compound & symmetry & system & functional & remark & result \\
\hline
methylated amorphous SiO2 (a model of SiOCH), with 2.8 Si-CH3 and 1.4 OH per nm², carrying the product of O-H* + Ru(cymene)(chd) → O-Ru(cymene)(chd·H)* & - & reaction Ru(cymene)(chd·H)* + H2 → RuH(cymene)(chd·H)* + H* (with that H on an atom that held the fragment), 1.45 nm² cell & rev-vdW-DF2//r2SCAN+rVV10 & not checked against measurements; a product has no bond to the surface, and might desorb; one patch of a glass that a learned potential made; other bonds change too; the slab may have a lower form & reaction energy before product desorption, relative to the separated reactants -0.59 eV \\
monoclinic ZrO2 & P21/c & interstitial N, in the growth that favours it most, with chemical potentials relative to the elements of -1.03 eV for N & r2SCAN with HSE06 band edges & a lower state may be missing; not checked against measurements & formation energy for E_F in the middle of the band gap 5.36 eV \\
WC & P-6m2 & solute Cu atoms, rich conditions defined by equilibrium with the elemental solids or by vacancy formation energies falling to zero, other intermetallic or compound phases disregarded & PBEsol on r2SCAN geometries & not checked against measurements & Q_int (equilibrium, W-rich, from the most stable site) 5.27 eV; Q_int (equilibrium, C-rich, from the most stable site) 5.76 eV \\
InGaZnO₄ & P2/m & Li incorporated on the Zn sublattice adjacent to N incorporated on the O sublattice (LiZn–NO), Ga and Zn ordered in rows, charge +3, spin 1/2, on the O site with 2 Ga and 2 Zn at a mean 1.99 Å, about C1 symmetry, nucleus: In with 6 O at 2.08 to 2.24 Å, 3.05 Å from the atom with the most spin & r2SCAN on HSE06 geometries & - & C_Q(¹¹⁵In) 148 MHz; atomic spin population (Voronoi partitioning) 0.004 electrons \\
electron-impact fragmentation of SnF₂Cl₂ gas into the cation SnFCl₂⁺ and the atomic anion F⁻ & - & - & PBE0-D3(BJ)//ωB97X-D3(BJ) & not checked against measurements & thermodynamic threshold (T = 0 K) 10.27 eV \\
RhF₅ + HF abstraction channel of the gas-phase H + RhF₆ reaction & - & - & ωB97X-D3(BJ) & - & Δ_rS(298 K, 1 bar) 64.6 J/(mol K); zero-point energy difference (products minus reactants) 16.0 kJ/mol \\
gaseous MoCl(CO) & - & name: carbonylchloromolybdenum & ωB97M-V without VV10//ωB97X-D3(BJ) & - & permanent electric dipole moment 3.42 D \\
amorphous In-Ga-Zn-O (In:Ga:Zn = 5:1:6) & - & 13 O atoms (those within 4 Å of the defect) at an O vacancy (charge +2; the missing O was bonded to 2 In and 1 Zn; nearest metals Zn at 2.1 Å, In at 2.4 Å, In at 2.4 Å, Zn at 3.0 Å and In at 3.3 Å) & r2SCAN & not checked against measurements; a learned potential made the glass; includes a lasting rearrangement of the glass; without the cell's charged background, about 0.2 eV higher per unit of positive charge & average initial-state O 1s core-level binding energy shift relative to the same atoms in the defect-free structure 0.14 eV \\
Ir & Fm-3m & interstitial S at the 1/2⟨110⟩ 60° dislocation, Burgers vector 1/2⟨110⟩, line along ⟨110⟩, glide plane (111), one defect per 8.1 Å of line & PBEsol & - & bulk value of the shortest S bond length 2.15 Å; Löwdin partial charge of S in bulk material 0.48 e \\
InP & - & Ca incorporated on the In sublattice (CaIn), charge state -1 & r2SCAN & - & separation between the calcium atom and each of its 4 nearest phosphorus atoms 2.73 Å; k_stretch(Ca–P) for the 4 nearest P atoms 4.8 eV/Å² \\
the reaction SiClF2* → SiF2* + Cl* on Ni/Si-terminated NiSi(111) & - & - & rev-vdW-DF2 & not checked against measurements & reaction energy for separately adsorbed reactants and products -0.47 eV \\
p(2×2) buckled-dimer reconstruction of clean Si(100) & - & band of the skeletal bend at N bonded to two C and Hf (mixed with the motion of the slab's own bonds; skeletal bend at Hf bonded to three N and two Si; 2 modes per cell) at the reacting site after the step Hf(NEtMe)4 → Hf(NEtMe)3* + NEtMe*, simulation cell of 1.2 nm² & PBEsol & not checked against measurements; the product may have lower forms & IR band intensity per simulation cell (electric field along the surface normal) 3.1 km/mol \\